Calculated properties

At the the study of adsorption in the RPA (on RPBE's orbitals and r²SCAN's structures) level, the (110) surface of CuAlTe2 in I-42d (sites: 1) shows an adsorption energy of H in the RPA of 0.52 eV.